Calculated properties

Formula	Symmetry	Case	Functional	Remark	Result
BiCa4SbO	#107	-	r2SCAN, for one domain at 0 K	-	magnitude of the longitudinal piezoelectric coefficient d33 along c 30.3 pC/N
Y2P4O13	C2221	-	at 0 K, r2SCAN	-	max. clamped EO coefficient rij 0.05 pm/V; largest clamped electro-optic figure of merit n³r/ε with ε along the field 0.03 pm/V; clamped n³r along the optimal direction 0.2 pm/V
RhCaH3	#194	-	r2SCAN	-	E_form -0.60 eV per atom
ordered LiNiGe0.5Si0.5	#99	-	r2SCAN	-	magnetic moment 0.00 μB/atom
GaAc3O6	#36	-	r2SCAN	-	E_form -3.29 eV per atom
Cu2SrGe	#166	-	PBEsol	-	magnetic moment 0.00 μB/atom
CdLaTlSe3	#63	-	r2SCAN	-	mass density 6.21 g/cm3; E_coh per atom 3.76 eV per atom
PtThO	P4/nmm	-	HSE06	-	magnetic moment 0.00 μB/atom
Nb3K2Br9	#12	-	HSE06	-	calculated smallest direct gap 1.47 eV
CuCs2PSe4	#5	-	r2SCAN+rVV10	without LO-TO splitting	highest-frequency Γ mode without LO–TO splitting 422 cm-1
NH4OF5	C2	-	optB86b-vdW	-	magnetic moment 0.00 μB/atom
β-YSF	-	-	r2SCAN	-	E_form -3.31 eV per atom
LaRhAl4Si2	P4/mmm	-	r2SCAN	-	E_form -0.68 eV per atom
YbMgS2	P3m1	-	r2SCAN	-	average volume per atom 22.8 Å³ per atom
CuLiCl2	#166	-	r2SCAN	-	E_form -1.27 eV per atom
Mo2BC	#63	-	r2SCAN	-	current spin polarization P (majority minus minority) 0.0 %; lowest plasma frequency ωp along any direction 3.14 eV; ħω_p (largest principal component) 5.56 eV; ρ0λ 11.3 10⁻¹⁶ Ω m²; resistivity × electron MFP, best axis 8.8 10⁻¹⁶ Ω m²; ρ0λ along the worst transport axis 23.7 10⁻¹⁶ Ω m²
Li3MnOF3	P4/nmm	-	r2SCAN+U	-	mass density 3.38 g/cm3; ΔE vs. competing phases 44 meV/atom
Sc4N3H	#166	-	r2SCAN	-	E_form -1.73 eV per atom
PtPo2	#164	-	r2SCAN+D4	-	magnetic moment 0.00 μB/atom
Pt3SbTe2	#164	-	r2SCAN+rVV10	-	mass density 11.76 g/cm3; ΔE vs. competing phases 53 meV/atom; E_coh per atom 4.70 eV per atom; N(EF) 0.46 per eV per atom
PbTe	#194	temperature: 600, bands: hse06	Boltzmann transport at a constant relaxation time (r2SCAN's bands fitted to HSE06's, with spin-orbit coupling)	-	intrinsic (undoped) thermoelectric power at 600 K -95 uV/K
Ni3TiP2	#31	-	PBEsol	-	calculated Eg 0.00 eV
Zr3Y2O9	#1	-	a learned potential, harmonic, on a structure that the potential relaxed and DFT didn't	-	lowest Γ-point optical phonon frequency from a machine-learned potential (negative if imaginary) 92 cm-1; MLIP highest zone-center phonon frequency without the non-analytical correction 821 cm-1; lowest cell-doubling zone-boundary phonon frequency (MLIP, imaginary modes shown as negative) 63 cm-1; frequency of the most unstable phonon mode with a machine-learned interatomic potential (negative, or 0 if all modes are stable) 0 cm-1; highest phonon frequency from a machine-learned interatomic potential 828 cm-1; average phonon frequency from a machine-learning interatomic potential 360 cm-1
In2ZnI4	#4	-	r2SCAN+rVV10	-	mass density 4.99 g/cm3; ΔE vs. competing phases 18 meV/atom; E_coh per atom 2.40 eV per atom